Calculated properties

DFT (r2SCAN) predicts that rhombohedral SrTi(BO3)2 (No. 148) has a density-of-states mass of conduction electrons of 4.8 m0, an effective density of states in the conduction band at 300 K of 2.7e+20 cm⁻³, an energy separation to the next conduction band of 0.12 eV, a valence-band hole effective mass of 2.4 m0, a m_dh* of 5.8 m0 and a 300 K effective density of valence-band states N_V of 3.5e+20 cm⁻³.
DFT (r2SCAN) predicts that orthorhombic Zr6AlC4 (No. 63) has a mean atomic volume of 15.4 A^3/atom.